| compound | space group | system | theory | remark | result |
|---|---|---|---|---|---|
| gaseous Pt(MeCp)Me3 | - | name: trimethyl(methylcyclopentadienyl)platinum | G0W0@ωB97X-D3(BJ)//ωB97X-D3(BJ) | not checked against measurements | ionisation energy of occupied level 7, counted from the highest, degenerate levels grouped 13.1 eV; ionisation energy of occupied level 8, counted from the highest, degenerate levels grouped 13.8 eV; ionisation energy of occupied level 9, counted from the highest, degenerate levels grouped 13.9 eV; ionisation energy of occupied level 10, counted from the highest, degenerate levels grouped 14.1 eV; ionisation energy of occupied level 11, counted from the highest, degenerate levels grouped 14.4 eV; ionisation energy of occupied level 12, counted from the highest, degenerate levels grouped 14.8 eV |
| the aqueous oxidation of the Si-H bond of Si(OH)-H on an edge of a ten-atom cage cut from silicon and capped with H, as on a (100) face (a cluster model of silicon) by peracetic acid with HF | - | 3 further explicit waters, etchant at 1 mol/L, its parts already together, multistep oxidation | ωB97M-V/SMD//B3LYP-D4 | this method missed its lab check; the change with temperature is unreliable | largest free energy barrier at 80 °C measured from the reactants or any preceding minimum 111.9 kJ/mol; log10 of the per-bond transition state theory rate in s⁻¹ at 80 °C with 1 M preformed etchant complex -3.7 |
| zinc-blende BN | - | Mn interstitial | HSE06 | a lower state may be missing; less sure for a partly filled d or f shell; the host's gap may be too narrow; this method missed its lab check | (+/2+) CTL above the VBM 0.88 eV; (+/2+) CTL below the CBM 4.91 eV |
| the reaction Al(N(CH3)2)(EtCp)* → Al(N(CH3)2)* + (EtCp)* on Al-terminated NiAl(100) | - | - | harmonic transition-state theory on optB88-vdW//rev-vdW-DF2 | the same calculation in rev-vdW-DF2 missed its lab check on barriers; an adsorbate's ring lies on the surface, and has nearly left its metal; the barrier may be far too high, as the top wasn't joined to the reactant; no saddle, as the path falls straight to the products | 200 °C forward rate constant, log10(k/s⁻¹) 5.0; 300 °C forward rate constant, log10(k/s⁻¹) 6.7; 400 °C forward rate constant, log10(k/s⁻¹) 7.8 |
| interstitial H in amorphous In-La oxide (In:La = 5:1) | - | Fermi level at the conduction band minimum, against ½H2 | HISS | a learned potential made the glass; not checked against measurements | formation energy standard deviation among defect sites, charge +1 0.36 eV; standard deviation of the formation energy over sites in charge state -1 (only hydride configurations counted for charge -1) 0.37 eV |
| hexagonal Si₂V | P6₂22 | S interstitial, most stable site, S next to 4 Si and 4 V, S taken from H2S with release of H2 | PBEsol on rescaled r²SCAN geometries | not checked against measurements | solution energy without ZPE correction 5.22 eV; ZPE-corrected solution energy (ZPE from r2SCAN) 5.15 eV |
| SiH₄/Cl-covered δ-Ni₂Si(100) (b < a < c, Ni-terminated, 5.7 Cl/nm²) | - | 1.05 nm² cell | rev-vdW-DF2 | - | Bader net charge Q_ads 0.14 e; change in work function due to adsorption -0.32 eV; top harmonic vibrational frequency of the adsorbed species 2189 cm⁻¹ |
| the gas-phase ligand exchange Sc(CH3)2Cl + Al(CH3)3 → Sc(CH3)3 + Al(CH3)2Cl | - | - | collision-limit rate theory on r²SCAN-D4//ωB97X-D3(BJ) | not checked against measurements; no saddle was found, and the real rate may be far lower; the pair may be trapped as a complex | log10 of the upper-bound bimolecular rate constant in cm³/(molecule·s) at 100 °C (high-pressure limit) -18.2; log10 of the upper-bound bimolecular rate constant in cm³/(molecule·s) at 200 °C (high-pressure limit) -16.2; log10 of the upper-bound bimolecular rate constant in cm³/(molecule·s) at 300 °C (high-pressure limit) -14.8; log10 of the upper-bound bimolecular rate constant in cm³/(molecule·s) at 400 °C (high-pressure limit) -13.8 |
| hexagonal Ru | P6₃/mmc | Ti on one Ru site paired with F displaced from the center of a second, vacant Ru site, 96-site supercell, 3.58 Å apart, on lattice sites 4.27 Å apart, sharing 3 host neighbours, F beside 3 Ru | PBEsol on rescaled r²SCAN geometries | the same calculation in r2SCAN missed its lab check on indium's pairs in Cu and Ag; may include binding to the vacancy beside F; the interaction reaches far, so further shells and periodic images may matter | pair binding energy (positive when binding is favorable) -0.149 eV |
| tetragonal O₄SiZr | I4₁/amd | substitutional Se on the O site | r²SCAN with HSE06 band edges | - | ZPL position for electron capture by a center of charge +3 4.30 eV; lattice reorganization energy λ (e⁻ capture, initial q = +3) 0.96 eV; avg. phonon energy (e⁻ capture at q = +3) 61 meV; lower limit of the Huang-Rhys parameter for electron capture at q = +3 15.6; classical activation energy for non-radiative electron capture by a centre of charge +3 2.91 eV; 300 K emission peak width (FWHM) for capture of a CBM electron by the +3 charge state 0.63 eV |
| cubic Al₃As₄In | P4̄3m | substitutional Ge on the As site, an ordered alloy | HSE06 | not checked against measurements | acceptor ionization energy (-/0) 0.43 eV; (-/0) CTL below the CBM 1.72 eV |
| monoclinic O₂Zr | - | complex of substitutional F on the O site and substitutional F on the O site, charge +1, spin 1/2, on the O site with 3 Zr at a mean 2.09 Å and the O site with 3 Zr at a mean 2.09 Å, about C1 symmetry, nucleus: O with 4 Zr at 2.16 to 2.26 Å, 3.91 Å from the atom with the most spin | r²SCAN on HSE06 geometries | in a test radical the isotropic part was over 25% off the all-electron value | ¹⁷O Fermi contact term -2.87 MHz; uniaxial hyperfine constant b of the oxygen-17 nucleus (A∥ = a + 2b) -2.76 MHz |